DFT results

gaseous tetraisopropoxozirconium (Zr(OiPr)4), C atom (bonded to 3 H and C; one of 8 alike), isolated molecule / HSE06 ΔSCF on r²SCAN+rVV10 geometries (remark: its lab check passed, but lacked some of these elements) / carbon 1s ionisation energy referred to the vacuum level and calibrated against one measured line 290.18 eV / ΔBE(C 1s) vs. gas-phase CH4 (reference C bonded to 4 H) -0.66 eV
amorphous InGaZnO4 of low density (5.53 g/cm³), Zn atom (bonded to 4 O; 3.52 Å from the defect) at an O vacancy (charge +2; the missing O was bonded to 3 In and 1 Zn; nearest metals In at 2.2 Å, In at 2.4 Å, In at 2.8 Å, In at 3.3 Å and Zn at 3.5 Å) / LAK on r²SCAN geometries (remark: such values missed their lab check; a learned potential made the glass; includes a lasting rearrangement of the glass; the sign means little, as η is near 1) / ⁶⁷Zn NQCC (C_Q) -21.3 MHz
amorphous oxide with a metal composition of In:Ga:Zn = 3:1:1, In atom (with a share of the trapped electrons; neighbours O at 2.12, 2.12, 2.23, 2.33 and 2.64 Å; nearest metal In at 2.78 Å; 3.52 Å from the defect) at interstitial H (charge -1; as a hydroxyl; nearest metals Zn at 2.5 Å, Ga at 2.5 Å, Zn at 2.5 Å, In at 2.6 Å and In at 2.8 Å) / r2SCAN meta-GGA (remark: not checked against measurements; a learned potential made the glass; it may ionize in a larger cell; metals trap two of the electrons, and in HSE06 such forms are almost never as stable as charge +1; includes a lasting rearrangement of the glass; without the cell's charged background, about 0.2 eV higher per unit of positive charge; with the core hole its sign may differ) / In 1s BE shift (initial state only) vs. mean In BE of the defect-free film 0.09 eV / initial-state In 1s core-level shift (CLS) from the same atom's binding energy in the pristine structure 0.42 eV
In_4 cluster on α-cristobalite SiO2(101) with 4.9 single silanols per nm², not reacted with the substrate / DFT (PBEsol) (remark: the same calculation in r2SCAN+rVV10 missed its lab check; a larger cell may hold a lower, longer shape; the flat form isn't level) / energy of the heaped or upright form less the flat-lying form 0.16 eV
gaseous CF3CO, name: trifluoroacetyl radical / ωB97M-V//ωB97X-D3(BJ) / adiabatic ionization potential 8.55 eV / electron affinity E(optimized neutral) − E(optimized anion) 1.60 eV
Ge in P63/mmc, I2 stacking fault on (0001) / PBEsol on r²SCAN geometries / planar fault energy -77.6 mJ/m²
polar orthorhombic (Pca21) Hf0.5Zr0.5O2 with Gd on 12.5% of the cation sites, Si on 6.25% of the cation sites and compensating vacancies on 3.12% of the O sites, stress-free, one quasi-random Hf13Zr13Gd4Si2O62 cell, lowest unconstrained path found for polarization reversal in 32 formula units / HSE06 on r²SCAN+rVV10 geometries (remark: a more distorted form of the stress-free polar phase is lower; 4f levels left out) / calculated band gap Eg (at the transition state) 5.08 eV
reaction of Si(OH)F2-H with F⁻ in water that breaks the Si–H bond, 3 additional explicit water molecules, 1 M etchant, associative mechanism / PBE0-D3(BJ)/SMD//B3LYP-D4 (remark: this method missed its lab check) / free energy of activation ΔG_act (25 °C, max. rise from reactants or any prior minimum) 92.4 kJ mol⁻¹ / log10 of the pseudo-first-order Eyring rate constant per bond in s⁻¹ at 25 °C and 1 mol/L etchant -3.4
W substituting for Co at the Σ11 (113)[1-10] symmetric tilt grain boundary in fluorite CoSi2, one solute atom per 0.94 nm² / r2SCAN meta-GGA (remark: not checked against measurements; the fracture surfaces are metastable; the host has moments that may be an artifact) / ΔW_sep per solute atom (Rice-Wang), as-cleaved solute site, negative for embrittlement 0.68 eV / change in ideal work of separation per area, solute remaining where cleavage leaves it 0.12 J m-2 / solute segregation energy to the free surface of CoSi2, substitutional bulk reference, no migration to another surface site after cleavage (negative favours segregation) -1.20 eV
amorphous oxide with a metal composition of In:Ga:Zn = 3:2:1, O atom (bonded to 2 In and 1 Ga; 2.31 Å from the defect) at an O vacancy holding one H (charge -1; as H on metal; the missing O was bonded to 3 In and 1 Ga; nearest metals Ga at 1.6 Å, In at 1.7 Å, In at 2.3 Å, In at 2.5 Å and Ga at 3.7 Å) / r2SCAN meta-GGA (remark: such values missed their lab check; a learned potential made the glass; it may ionize in a larger cell; metals trap two of the electrons, and in HSE06 such forms are almost never as stable as charge +1) / ¹⁷O NMR quadrupolar coupling parameter C_Q 5.20 MHz / quadrupolar asymmetry parameter ηQ 0.49
periodic bulk crystal of InF3 in R-3c, etch reaction InF3(s) + 3 H(Me2amd)(g) → In(Me2amd)3(g) + 3 HF(g) (Me2amd = N,N'-dimethylacetamidinate) / RPBE//r²SCAN+rVV10 (remark: only r2SCAN+rVV10 has a lab check's verdict) / overall ΔE per removed atom 2.15 eV
hydrogenated amorphous silicon carbonitride (SiCN:H) with 39% H (modelled as Si36N22C28H54), reaction Si-C + H2 → Si-H + H-C of one molecule with one Si-C bond, at one 1.89 Å bond picked as typical, with the attacked Si bonded to 1 N and 3 C, and the leaving C to 4 Si at angles of 89°, 104° and 132° to the bond / r²SCAN+rVV10 (remark: this method missed its lab check on reaction energies; the glass is a bond-switching model) / ΔEr with respect to the isolated gas molecule and the empty glass host (exothermic if < 0) 1.79 eV
gas-phase reaction cyclo[C(CH(CH3)2)CH2CH2CH(CH3)CH2CH] → cyclo[C(CHCH3)CH2CH2CH(CH3)CH2CH] + CH3 / CCSD(T)//PBE0-D3(BJ) / ΔH_298K of reaction 312.5 kJ mol⁻¹
CH3C(N)N/Co(0001) / rev-vdW-DF2 / shortest C-Co distance (adsorbate C, surface Co) 2.00 Å / shortest N-Co distance (adsorbate N, surface Co) 1.87 Å / C–H bond length in the adsorbate 1.10 Å / C-C bond length of the adsorbed species 1.49 Å / C–N bond length in the adsorbate 1.38 Å
gaseous GeCl2(NMe2), name: dichloro(dimethylamido)germanium / r²SCAN-D4//ωB97X-D3(BJ) (remark: not checked against measurements) / vertical ionization potential 8.11 eV / adiabatic ionization potential 7.50 eV / electron affinity at the fixed neutral geometry 1.92 eV / electron affinity E(optimized neutral) − E(optimized anion) 2.85 eV / vertical electron detachment energy of the anion 3.54 eV
gaseous BCl2(NHtBu), name: (tert-butylamino)dichloroborane / ωB97M-V without VV10//ωB97X-D3(BJ) / dipole moment 3.22 D
isolated slab with 16 metal-atom layers built from bulk P42/nmc HfO2 in the (112) orientation, indices based on a 3.6 × 3.6 × 5.2 Å unit cell, bare surfaces, symmetry preserved / r²SCAN+rVV10 (remark: not checked against measurements; keeps its phase only while its symmetry is held) / effective co-ordination number of cation layer 1, counting inwards from each face and averaging the two 5.2 / effective co-ordination number of cation layer 2, counting inwards from each face and averaging the two 6.4 / effective co-ordination number of cation layer 3, counting inwards from each face and averaging the two 6.5 / effective co-ordination number of cation layer 4, counting inwards from each face and averaging the two 7.0 / effective co-ordination number of cation layer 5, counting inwards from each face and averaging the two 6.9 / effective co-ordination number of cation layer 6, counting inwards from each face and averaging the two 6.6
reaction Ir(EtCp)(cod)(g) + 1/2 Si2Cl6(g) + 4 H2(g) → IrSi(s) + cyclo[C(CHCH3)CHCHCHCH](g) + 2 C2H4(g) + C2H2(g) + 2 CH4(g) + 3 HCl(g), cod: 1,5-cyclooctadiene / CCSD(T) with measured sublimation enthalpies and rev-vdW-DF2's formation energy of the solid / enthalpy of reaction at 298 K 3.09 eV
gaseous AlF3(py), name: trifluoro(pyridine)aluminium / ωB97M-V//ωB97X-D3(BJ) / energy change on structural relaxation of the cation after vertical ionization -0.33 eV / ΔE_relax (anion, neutral geometry → anion geometry) -0.37 eV
surface dissociation step C2H2* + * → CHC* + H* on Al/Co-terminated CoAl(110) / harmonic transition-state theory on rev-vdW-DF2 (remark: this method missed its lab check on barriers) / decadic logarithm of the forward rate coefficient in s⁻¹ at 200 °C 2.8 / decadic logarithm of the forward rate coefficient in s⁻¹ at 300 °C 4.8 / decadic logarithm of the forward rate coefficient in s⁻¹ at 400 °C 6.2 / log10(k_rev/s⁻¹) at 300 °C, per site at unit coverages 5.5 / log₁₀ of the surface reaction probability per collision from the gas phase at 300 °C 0.0
amorphous SiOCN with 11% H (modelled as Si40O40N18C10H14), reaction Si-O + H2 → Si-H + H-O of one molecule with one Si-O bond, at one 1.63 Å bond picked as typical, with the attacked Si bonded to 2 O, 1 N and 1 C, and the leaving O to 2 Si at an angle of 126° to the bond / r²SCAN+rVV10 (remark: the glass is a bond-switching model; the attacked bond doesn't fully break) / transition-state ΔZPE with respect to the free molecule and the bare glass 0.13 eV / ΔZPE of reaction (vs. free molecule + bare glass) 0.27 eV
amorphous In-Ga-Zn oxide (In:Ga:Zn = 1:3:2), O atom (bonded to 1 In, 1 Ga and 1 Zn; 2.59 Å from the defect) at an O vacancy (charge 0; the missing O was bonded to 3 In and 1 Ga; nearest metals Ga at 1.7 Å, In at 2.2 Å, In at 2.5 Å, In at 2.6 Å and Zn at 3.1 Å) / r2SCAN meta-GGA (remark: such values missed their lab check; a learned potential made the glass) / ¹⁷O NMR quadrupolar coupling parameter C_Q 5.61 MHz / quadrupolar asymmetry parameter ηQ 0.13
OSiO/Mo(321) / rev-vdW-DF2 / total net Bader charge summed over the adsorbate atoms -1.29 e / work-function difference between the surface with and without the adsorbate, one adsorbate per 1.11 nm² 0.19 eV / highest unscaled harmonic adsorbate frequency ω_max 832 cm⁻¹
a 5-layer stack of WS2 in AbA CaC AbA BaB AbA stacking, sites lettered from the bottom, anions in capitals / optB86b-vdW (remark: not checked against measurements) / in-plane lattice constant held at the single-layer value 3.168 Å / binding energy per interface between layers 25.25 meV/Å² / electrostatic potential jump from the vacuum below to the vacuum above -0.2 mV / out-of-plane 2D polarization (positive upward) -0.002 pC/m